Task: estimate the HSE06 hybrid DFT result for Ta2W3Si10(1 0 0) (C2/m, #12) (12.5 Å film) (remark: doubtful: it includes the strain energy of another functional's geometry).
Answer: specific surface energy 2.52 J m⁻²

Q: What does EAM (force field) give for the (110) surface of TiWMoAl (F-43m) (6.6 Å film)?
A: The specific surface energy is 1.63 J m⁻².

Q: What does r2SCAN+SOC give for Zr2RhAu6(0 1 0) (C2/m, #12) (3.8 Å film) (remark: doubtful: it includes the strain energy of another functional's geometry)?
A: The specific surface energy is 1.47 J m⁻².

Task: estimate the r2SCAN meta-GGA result for SrNi2Si2N(1 0 0) (I4/mmm, #139) (3.8 Å film).
Answer: specific surface energy 1.50 J m⁻²

Task: estimate the DFT (PBEsol) result for TiPd3(1 0 0) (I4/mmm, #139) (9.7 Å film).
Answer: specific surface energy 2.17 J m⁻²

Task: estimate the PET-OMat-S (machine-learned potential) result for TiCoGe(10-10) (P63mc, #186) (13.7 Å film).
Answer: specific surface energy 2.14 J m⁻²

Task: estimate the HSE06 hybrid DFT result for NiAs-type magnesium selenide(11-20) (11.5 Å film).
Answer: specific surface energy 0.59 J m⁻²

Task: estimate the DFT-LDA result for Zr4CN3(11-20) (P-3m1, #164) (8.0 Å film) (remark: doubtful: it includes the strain energy of another functional's geometry).
Answer: specific surface energy 3.01 J m⁻²

Q: What does HISS give for VNi5(1 1 0) (C2/m, #12) (6.3 Å film) (remark: doubtful: it includes the strain energy of another functional's geometry)?
A: The specific surface energy is 2.65 J m⁻².

Task: estimate the PET-OMat-S (machine-learned potential) result for Y2NiF8(1 1 0) (C2/m, #12) (11.0 Å film).
Answer: specific surface energy 0.98 J m⁻²

Task: estimate the HSE06 hybrid DFT result for the (001) surface of InTaO4 (C2/m) (13.2 Å film).
Answer: specific surface energy 1.09 J m⁻²

Q: What does PET-OMat-S (machine-learned potential) give for Pb4SnSe4Te(0 1 0) (Cm, #8) (4.3 Å film)?
A: The specific surface energy is 0.17 J m⁻².

Q: What does DFT-LDA give for SrCa2Zn2Ga2(11-20) (R-3m, #166) (4.5 Å film) (remark: doubtful: it includes the strain energy of another functional's geometry)?
A: The specific surface energy is 0.96 J m⁻².

Task: estimate the vdW-DF-cx result for the (010) surface of Pt7Cu4 (P-1) (13.8 Å film) (remark: doubtful: it includes the strain energy of another functional's geometry).
Answer: specific surface energy 2.50 J m⁻²

Task: estimate the SG4 result for Ta2MoCo(1 1 0) (P4/mmm, #123) (4.5 Å film) (remark: doubtful: it includes the strain energy of another functional's geometry).
Answer: specific surface energy 2.68 J m⁻²

Q: What does DFT-LDA give for Ag2CdSiSe2Te2(1 1 0) (Fmm2, #42) (15.1 Å film) (remark: doubtful: it includes the strain energy of another functional's geometry)?
A: The specific surface energy is 0.45 J m⁻².

Task: estimate the r2SCAN meta-GGA result for the (11-20) surface of ZrNbCAs (P-3m1) (8.4 Å film).
Answer: specific surface energy 2.26 J m⁻²

Q: What does DFT (PBEsol) give for NiCo2Ge2(11-20) (P-6m2, #187) (3.9 Å film) (remark: not the ground state)?
A: The specific surface energy is 1.53 J m⁻².

Q: What does HSE06 hybrid DFT give for AcLaS4(0 1 0) (Cm, #8) (5.2 Å film)?
A: The specific surface energy is 0.49 J m⁻².

Task: estimate the DFT (PBEsol) result for Mg8Au3Sn2(0 1 0) (Cmmm, #65) (13.7 Å film).
Answer: specific surface energy 0.85 J m⁻²

Q: What does r2SCAN+SOC give for the (100) surface of TiSiNbGe3 (C2) (4.3 Å film) (remark: doubtful: it includes the strain energy of another functional's geometry)?
A: The specific surface energy is 1.22 J m⁻².

Task: estimate the SevenNet-0 (machine-learned potential) result for Sm2BiO2(1 0 1) (I4/mmm, #139) (3.8 Å film).
Answer: specific surface energy 0.74 J m⁻²

Q: What does DFT (PBEsol) give for Zr2Ti2CrN5(1 1 0) (I4mm, #107) (6.6 Å film) (remark: not the ground state)?
A: The specific surface energy is 1.30 J m⁻².

Task: estimate the HSE06 hybrid DFT result for CaLaPTe(11-20) (R3m, #160) (10.8 Å film).
Answer: specific surface energy 0.92 J m⁻²